Calculated properties

amorphous Ga-Zn-O with Ga:Zn = 2:1, O atom (bonded to 2 Ga and 1 Zn at 1.83 to 1.95 Å) (the highest in coupling of 4 such), defect-free, melt-quenched sample 6 by r2SCAN (remark: such values missed their lab check; a learned potential made the glass) -> quadrupole coupling C_Q of ¹⁷O 5.56 MHz, field-gradient asymmetry η 0.21
adsorbate-free (111) surface of CoSi2 with Si/Co/Si as its top three atomic layers, Ga atom (in Cl2Ga; bonded to 2 Cl, and to Co and Si of the surface) of reacted GaCl3 (split into Cl2Ga (on Co and Si) and Cl (on Co and Si)), adsorption density 0.91 nm⁻² by r²SCAN on r²SCAN+rVV10 geometries (remark: other products may be lower) -> Bader charge of Ga (ground state) 0.92 e, Bader charge of Ga (with the core hole, counting its charge) 0.86 e, adsorbate's gain of Bader electrons with the core hole (which overstates the charge transfer) 0.99
AlCTa2 in P6_3/mmc, #194, vacancy-mediated migration of vanadium, on the Al sublattice, in a pair with one Al vacancy by r2SCAN -> magnetic moment of V (in the lowest state) 1.37 μB, relaxation volume (in the lowest state) 0.2 Å³, shortest V-Ta distance (in the lowest state) 2.85 Å, shortest V-Al distance (in the lowest state) 3.00 Å
a-Si3N4 with F and NH (rearranged structure), one impact of a neutral 15 eV Ar atom, incident at 0° to the surface normal, trajectory 1.77 Å from H (height 0.7 Å above the top) and 1.30 Å from a top-level N, 0 K slab, depth zero at the host's highest atom and increasing inward by r²SCAN molecular dynamics (remark: one trajectory, not a mean; a learned potential made the glass) -> depth of the projectile (at 55.3 fs) -0.20 Å, depth of the projectile (at 76.3 fs) -0.28 Å, depth of the projectile (at 118.3 fs) -0.87 Å, depth of the projectile (at 137.8 fs) -1.32 Å, depth of the projectile (at 157.3 fs) -1.83 Å, depth of the projectile (at 196.3 fs) -2.87 Å
Al2O3 on Al0.25Ga0.75N(0001), O atom (bonded to 3 Al at 1.71 to 1.83 Å; 4.4 Å from the defect's centre; 5.0 Å into the amorphous Al2O3 from the interface at the Ga face (0001) of Al0.25Ga0.75N) at an O vacancy (charge +2; 3.6 Å into the amorphous Al2O3 from the interface at the Ga face (0001) of Al0.25Ga0.75N) in a stack by HSE06 ΔSCF (remark: atoms' shifts narrowly missed their lab check; one small model of the interface; the glass has partly ordered; includes a wider rearrangement of the stack) -> core-level O 1s binding-energy shift (relative to the mean line inside the amorphous Al2O3 without the defect) 0.20 eV
SiO2(101) surface (α-cristobalite) bearing 4.9 OH/nm² as single silanols, reaction O-H* + Co(MeCp)2 → O-Co(MeCp)* + MeCpH (first ligand exchange), surface supercell of 1.63 nm² by r²SCAN+rVV10 (remark: its electronic state is in doubt) -> length of the new Co-O bond in the product 1.83 Å
V_GaH_2 complex near the Al2O3/GaN(0001) interface, Al2O3/GaN interface 1, gallium-polar (0001) orientation of the GaN, 3.4 Å into the GaN by r2SCAN (remark: one site in one model; this method missed its lab check) -> N-H bond length (charge state -1) 1.027 Å, harmonic N-H stretch wavenumber (charge state -1) 3319 cm-1, anharmonic N-H stretch wavenumber (charge state -1) 3140 cm-1, harmonic N-D stretch wavenumber (charge state -1) 2425 cm-1, anharmonic N-D stretch wavenumber (charge state -1) 2329 cm-1
4H-carborundum, B_Si-Ga_Si complex, 4H polytype, charge -1, C1 symmetry, local vibrational mode: the highest of 3, in a phonon gap by HSE06 at r²SCAN's lattice (remark: its lab check passed, but had no case like this) -> harmonic wavenumber (96-site cell, one k-point) 710 cm-1
aqueous species Y(NH2O)(H2O)6²⁺, distorted dodecahedral, singlet, ligand bound by 1 O on N and 1 amine N; ligand, in any protonation state: hydroxylamine by B3LYP-D4/C-PCM with no outer waters -> O-H bond length of the most positive H 0.971 Å, zero-point energy 454.2 kJ/mol, coordination number of Y 8
monoclinic hafnium(IV) oxide in P2_1/c, #14, Si_Hf-W_Hf complex, spin magnetic moments of 0 and 1 μB in charge states +2 and +1, respectively by HSE06 (remark: such energies were too low in their lab check) -> vertical emission energy if radiative (electron capture at charge +2) 1.62 eV, vertical photoionization energy (electron release from charge +1) 3.45 eV
wurtzite AlN with Y on 33.3% of the cation sites, (0001) film at 0% biaxial strain, one quasi-random Al32Y16N48 cell, lowest unconstrained path found for polarization reversal in 48 formula units by PBEsol (remark: not checked against measurements) -> switching barrier 29.4 meV per formula unit
gas-phase dissociative electron attachment e⁻ + Co(CO)(NO)(thf) → Co(CO)(thf) + NO⁻, thf: tetrahydrofuran by B2GP-PLYP-D3(BJ)//ωB97X-D3(BJ) (remark: not checked against measurements; spin-contaminated; an electronic state is unsure) -> thermochemical threshold energy at 0 K 1.47 eV
the gas-phase protolysis MoCl2F4 + HCl → MoCl3F3 + HF by r²SCAN-D4//ωB97X-D3(BJ) (remark: the same calculation in ωB97M-V missed its lab check on activation energies) -> activation enthalpy at 298 K (from separated reactants, singlet path) 73.8 kJ/mol
Ni(CH2CHCH2)Cp adsorbed on Ni-terminated δ-Ni2Si(100) (axes b < a < c) precovered with 22.9 Ni per nm², A = 1.05 nm² by rev-vdW-DF2 -> shortest bond from adsorbate Ni to surface Ni 2.33 Å, shortest bond from adsorbate C to surface Ni 2.02 Å, longest C-C bond length within the adsorbate 1.49 Å, longest Ni-C bond length within the adsorbate 2.18 Å
Ta at the Σ3(112)[1-10] symmetric tilt GB in fcc Ir, solute coverage of 1.38 nm⁻² by RPBE (remark: the same calculation in r2SCAN missed its lab check; the solute's site lies off the boundary plane) -> segregation energy from its most stable site in bulk Ir (negative if bound) (most stable site) 0.14 eV
Si vacancy (V_Si) near the SiO2/4H-SiC(11-20) interface, distance to interface 1: 3.8 Å, within 4H-SiC, site coordination: 4 C by HSE06 (remark: one site in one model; the defect moves or rebonds away from this site; this method missed its lab check) -> effective correlation energy U (charge +1) 0.88 eV, effective correlation energy U (charge 0) 0.15 eV, effective correlation energy U (charge -1) 0.23 eV
elemental ruthenium in P6_3/mmc, #194, random distribution of Mg on the Ru sublattice, 12.0 defects per 100 lattice sites by PBEsol -> density 11.2 g/cm³, volume change from the perfect crystal with as many sites (uncertain by 0.5 points or more) 2.5 %
Ge(100)-(2×1), with one H on each dimer atom, after adsorbing 2.3 HCl per nm², 1.28 nm² cell by r²SCAN+rVV10 (remark: a rebuilt layer, which a real surface needn't reach; from a provisional projection) -> mean H-Ge ICOHP (added H bonded to 1 Ge) -6.05 eV, mean H-Ge bond order ICOBI (added H bonded to 1 Ge) 0.93
rutile TiO2 in P42/mnm, Al on Ti's site next to interstitial H, charge +1, spin 1/2, about C1 symmetry, nucleus: O with 3 Ti at 1.90 to 2.12 Å, 2.73 Å from the atom with the most spin by r²SCAN on HSE06 geometries -> net spin on the atom (in its Voronoi cell) 0.036 electrons
LaAlO3 in non-crystalline form, one H2O molecule, energetically preferred site in one glass model, centered 2.28 Å from the nearest atom of the unperturbed network, closest approach H–O at 1.51 Å, guest at rest by r²SCAN+rVV10 (remark: a learned potential made the glass; for the intact gas, which may also react with the glass; a structure isn't fully relaxed) -> Bader charge of the molecule -0.09 e, longest bond length in the molecule 1.022 Å, largest displacement of an atom of the glass 0.22 Å, strain energy of the glass 0.32 eV
RuCp2 adsorbed on bare α-Al2O3(1-102), adsorbed without dissociation, 0.82/nm² by ωB97M-V//r²SCAN+rVV10 (remark: not checked against measurements) -> adsorption energy (negative if bound) -0.89 eV
gaseous InCpMe, name: (cyclopentadienyl)(methyl)indium by binary-encounter-Bethe (BEB) theory on G0W0 levels//ωB97X-D3(BJ) (remark: not checked against measurements) -> electron-impact ionization rate coefficient (Maxwellian electrons, kT = 2 eV) 1.4e-15 m³/s, electron-impact ionization rate coefficient (Maxwellian electrons, kT = 3 eV) 7.8e-15 m³/s, electron-impact ionization rate coefficient (Maxwellian electrons, kT = 5 eV) 3.8e-14 m³/s, electron-impact ionization rate coefficient (Maxwellian electrons, kT = 10 eV) 1.6e-13 m³/s
a-InGaZnO (In:Ga:Zn = 1:4:1), In atom (bonded to 5 O; to 6 O without the defect; 2.33 Å from the defect) at an O vacancy (charge 0; the missing O was bonded to 1 In, 2 Ga and 1 Zn; nearest metals Ga at 1.5 Å, Zn at 1.7 Å, Ga at 2.3 Å, In at 2.3 Å and Ga at 3.5 Å) by HSE06 on r²SCAN geometries (remark: such values missed their lab check, which had only other elements; a learned potential made the glass) -> quadrupole coupling C_Q of ¹¹⁵In 134 MHz
Ti/V(110), single adatom at a close-packed step by transition-state theory on PBEsol (remark: the same calculation in r2SCAN+rVV10 missed its lab check on barriers) -> rate per path of hopping on the terrace (25 °C) 1.6e+10 s⁻¹, rate per path of hopping on the terrace (100 °C) 4.7e+10 s⁻¹, rate per path of hopping on the terrace (250 °C) 1.6e+11 s⁻¹
a-InGaZnO4 with OH coverage of 6.9 nm⁻², surface O atom (bonded to H, and to Hf of the adsorbate; accepting an H bond from O, donating an H bond to O; 1.5 Å below the adsorbate-free surface's top heavy atom) beside the adsorbed product of the step O-H* + O-Hf(NMe2)3* → (O)2Hf(NMe2)2* + HNMe2 (earlier: Hf(NMe2)4 binds at O-H and loses NMe2 as HNMe2), adsorption density 0.86 nm⁻² by r²SCAN on r²SCAN+rVV10 geometries (remark: one small patch, and a learned potential made the glass; the surface is metastable, as it has a lower form; the product may have lower forms) -> Bader charge of O (ground state) -1.40 e, Bader charge of O (with the core hole, counting its charge) -0.91 e
trinickel silicide in Pm-3m, #221, Mg_Si center by r2SCAN -> Bader charge of Mg 1.59 e, magnetic moment of Mg 0.02 μB, relaxation volume 4.5 Å³, shortest Mg-Ni distance 2.51 Å
bare Ta(110) substrate, ordered monolayer of the carboxylic acid C8H8O2 (R-COOH → RCOO* + ½ H2, R = benzyl), 4.35 molecules/nm², 2 per cell by r²SCAN+rVV10 on rev-vdW-DF2 geometries (remark: not checked against measurements; a carboxylate has bent over, and binds through its carbon too) -> reaction energy per molecule (from the uncoated surface and the gas, negative if favourable) -4.07 eV
aqueous conversion of [Ta(C2H4O2)(OH)4]⁻ (distorted octahedral, singlet, ligand bound by 2 alcohol O) to [Ta(C2H5O2)(OH)5]⁻ (octahedral, singlet, ligand bound by 1 alcohol O, protonated at alcohol O), balanced by liquid water; ligand, in any protonation state: ethylene glycol by ωB97M-V/SMD//B3LYP-D4 with no outer waters (remark: not checked against measurements) -> standard Gibbs energy change at 25 °C 16.0 kJ/mol
wurtzite aluminium nitride in P6_3mc, #186, Si_Al-V_N complex, spin magnetic moments of 1 and 0 μB in charge states +1 and 0, respectively by DD-r²SCAN (remark: such values missed their lab check) -> emission width at 0 K (electron capture at charge +1) 0.53 eV, emission width at 0 K (hole capture at charge 0) 0.55 eV
I adsorbed on clean Si(111)-2×2 (adatom and rest-atom structure), 7.8 atoms/nm², reaction I(g) → I(surface), cell area 1.53 nm² by RPBE//r²SCAN+rVV10 (remark: r2SCAN+rVV10 missed its lab check on metals; a rebuilt layer, which a real surface needn't reach) -> mean reaction energy (from zero up to this coverage) -2.05 eV
N3Ta4 in I4/mmm, #139, migration of the Ge interstitial, rock-salt (B1) derivative with ordered vacancies by PBEsol on r²SCAN geometries (remark: not checked against measurements; a lower path may be missing) -> migration barrier (within the (001) plane) 4.65 eV, upper bound on the migration barrier (in all three dimensions) 5.93 eV, solution energy at the highest saddle (against bulk Ge) 8.86 eV
gaseous CHF2O, name: difluoromethoxy radical by binary-encounter-Bethe (BEB) theory on G0W0 levels//ωB97X-D3(BJ) (remark: not checked against measurements) -> electron-impact ionization rate coefficient (Maxwellian electrons, kT = 2 eV) 1.5e-17 m³/s, electron-impact ionization rate coefficient (Maxwellian electrons, kT = 3 eV) 2.5e-16 m³/s, electron-impact ionization rate coefficient (Maxwellian electrons, kT = 5 eV) 2.8e-15 m³/s, electron-impact ionization rate coefficient (Maxwellian electrons, kT = 10 eV) 2.3e-14 m³/s